Compound & Symmetry & System & Functional & Remark & Result \\
\hline
Ge2 Ir1 Ti2 & C2/m, no. 12 & - & r²SCAN+D3(BJ)-ATM & - & DOS near EF (about ±0.4 eV) 0.579 states/eV per atom \\
La2ZnVO6 & R-3 & neutral La vacancy, 30-atom cell & GGA-PBEsol & - & DOS near EF (about ±0.4 eV) 0.001 states/eV per atom; total magnetic moment per cell 0.000 μB; largest local magnetic moment (spin contribution) 0.000 μB \\
Al2 C5 Si2 Zr2 & R-3m, no. 166 & Ga_Al center, 25% Ga & HISS & - & DOS near EF (about ±0.4 eV) 0.093 states/eV per atom \\
Ag2 Be1 Se4 Sn1 & I-42m, no. 121 & Bi_Sn center, 1 in 4 & GGA-PBEsol & - & DOS near EF (about ±0.4 eV) 0.269 states/eV per atom \\
B20 Na3 & P2/m, no. 10 & - & HISS & - & DOS near EF (about ±0.4 eV) 0.062 states/eV per atom \\
Cr1 Ru2 V1 & P4/mmm, no. 123 & - & optB88-vdW+SOC & - & DOS near EF (about ±0.4 eV) 1.262 states/eV per atom; largest local magnetic moment (spin contribution) 2.142 μB; max. abs. orbital moment on a single atom 0.014 μB \\
Al7 Cu2 Hf3 & C2/m, no. 12 & Mn_Cu center, 1 in 6 & r2SCAN meta-GGA & - & DOS near EF (about ±0.4 eV) 0.319 states/eV per atom \\
hexagonal magnesium diboride & - & Sn_Mg center, 1 in 24 & SCAN+rVV10 & - & DOS near EF (about ±0.4 eV) 0.204 states/eV per atom \\
NbW5CN5 & Pm & - & HSE06 hybrid DFT & - & DOS near EF (about ±0.4 eV) 0.344 states/eV per atom \\
Hf1 P2 Sb2 Zr3 & P3m1, no. 156 & Hf_Sb[0] center (next to 3 Hf and 3 Zr), 32-atom cell & GGA-PBEsol & - & DOS near EF (about ±0.4 eV) 0.465 states/eV per atom \\
NiAs-type SnCu & - & - & r2SCAN meta-GGA & - & DOS near EF (about ±0.4 eV) 0.286 states/eV per atom \\
Y6RhZn & C2/m & Ag substituting for Zn, 1 in 4 & vdW-DF3-opt1 & - & DOS near EF (about ±0.4 eV) 1.308 states/eV per atom \\
Bi3 Mg4 & I-43d, no. 220 & Ag_Mg center, 6.25% Ag & DFT-LDA & - & DOS near EF (about ±0.4 eV) 0.320 states/eV per atom \\
Hf4NbN4 & I4/m & neutral N interstitial, 36-atom cell & HSE06 hybrid DFT & - & DOS near EF (about ±0.4 eV) 0.235 states/eV per atom \\
Bi1 Sc2 Te1 & R3m, no. 160 & C_i[0] center, 28-atom cell & r2SCAN meta-GGA & - & DOS near EF (about ±0.4 eV) 0.473 states/eV per atom \\
Ce1 Co1 Si2 & Cmcm, no. 63 & - & r²SCAN+SOC & - & DOS near EF (about ±0.4 eV) 1.208 states/eV per atom \\
TaMo3 & P4/mmm & neutral Ta-on-Mo antisite (next to 8 Mo), 32-atom cell & r²SCAN+D3(BJ)-ATM+SOC & - & DOS near EF (about ±0.4 eV) 0.495 states/eV per atom \\
Mg1 Ni1 Rh2 & I-4m2, no. 119 & N_i[0] center, 32-atom cell & r²SCAN+rVV10 & doubtful: the average over energy may be far from the value at the Fermi level itself, and can even change the other way & DOS near EF (about ±0.4 eV) 0.996 states/eV per atom \\
C1 Hf1 N4 Zr4 & I4mm, no. 107 & Pb_Zr center (site 3 of 4), 1 in 20 & HSE06 hybrid DFT & - & DOS near EF (about ±0.4 eV) 0.227 states/eV per atom \\
Al1 Ca2 Ga3 Ir4 & P-4m2, no. 115 & Zn_Ga center (4-fold site), 1 in 12 & r2SCAN meta-GGA & - & DOS near EF (about ±0.4 eV) 0.374 states/eV per atom \\
Ba2Ga3Al4Ge & P-4m2 & neutral Ga interstitial, 40-atom cell & r²SCAN+SOC & - & DOS near EF (about ±0.4 eV) 0.268 states/eV per atom \\
Br2 I1 V1 & Cmcm, no. 63 & S_Br center, 1 in 16 & r²SCAN+D3(BJ) & doubtful: the cells may differ in a second way, such as a distortion that only some of them made, so their differences needn't come from the stated change & DOS near EF (about ±0.4 eV) 0.333 states/eV per atom; DOS spin polarization near EF 98.56 % \\
In3 Pt1 Y4 & P4/mmm, no. 123 & - & GGA-PBEsol & - & DOS near EF (about ±0.4 eV) 0.628 states/eV per atom \\
Cu2 Sc3 Zn3 & P-62m, no. 189 & He_i[0] center, 24-atom cell & r2SCAN meta-GGA & - & DOS near EF (about ±0.4 eV) 0.664 states/eV per atom \\